DFT results

SnGeSTe (Pm), +3% uniaxial strain along [010], other dimensions held by GGA-PBEsol -> hole eff. mass (directional harmonic avg.) 0.259 m0
C₂H₄P₄ (Cc), at 1.5 GPa by rVV10 -> hole eff. mass (directional harmonic avg.) 0.683 m0
PbSrPBr (R3m) by GGA-PBEsol -> hole eff. mass (directional harmonic avg.) 0.703 m0
K2MnCl4Br2 (I4/mmm), -1.2% uniaxial strain along [001] by r²SCAN (remark: doubtful) -> hole eff. mass (directional harmonic avg.) 1.163 m0
Ag₃AsSe₃ (R3c), +1.5% biaxial strain in the (0001) plane by GGA-PBEsol -> hole eff. mass (directional harmonic avg.) 0.344 m0, E_strain 1.718 meV atom⁻¹, avg. in-plane stress (+ = tension) 0.909 GPa
Ge₂H₁₂B₂N₂ (P2₁/c) by LDA (remark: doubtful) -> hole eff. mass (directional harmonic avg.) 2.507 m0
orthorhombic Sb2Se3 (Pnma), +4.5% shear strain between [001] and [010] by rev-vdW-DF2 -> hole eff. mass (directional harmonic avg.) 0.460 m0, E_strain 3.999 meV atom⁻¹, tangential stress 1.024 GPa
ZnO (P3m1), +2.4% biaxial strain in the (0001) plane by TASK -> hole eff. mass (directional harmonic avg.) 0.803 m0; vs experiment: unstrained ZnO (P63mc): hole mass = 0.59 m_e (overall value)
ordered In₀.₅Ga₀.₅F₃ (R-3) by GGA-PBEsol (remark: doubtful) -> hole eff. mass (directional harmonic avg.) 3.318 m0
PbBi₂Te₂Se₂ (P2/m), -3% uniaxial strain along [100] by r2SCAN+rVV10 -> hole eff. mass (directional harmonic avg.) 0.195 m0, E_strain 4.640 meV atom⁻¹, stress along the uniaxial loading direction (positive for tension) -1.481 GPa
NaBaLaBr6 (P3) by r2SCAN+D4 (remark: doubtful) -> hole eff. mass (directional harmonic avg.) 1.900 m0
vacancy-ordered double perovskite rubidium chloroplatinate, -0.5% biaxial strain in the (001) plane by r²SCAN (remark: doubtful) -> hole eff. mass (directional harmonic avg.) 2.720 m0
lead hafnium nitride PbHfN₂ (P4/nmm) by GGA-PBEsol -> hole eff. mass (directional harmonic avg.) 0.227 m0
KHgN₃O₆ (R3) by r²SCAN -> hole eff. mass (directional harmonic avg.) 1.462 m0, Hill shear modulus 7.74 GPa, polycrystalline Young's modulus (Hill) 21.29 GPa, C11 40.61 GPa, C12 24.44 GPa
CsGaBr6 (P1) by GGA-PBEsol (remark: doubtful) -> hole eff. mass (directional harmonic avg.) 2.254 m0
Li₁₂As₂BiP (Imm2), -1.2% uniaxial strain along [010] by r2SCAN+D4 (remark: doubtful) -> hole eff. mass (directional harmonic avg.) 0.424 m0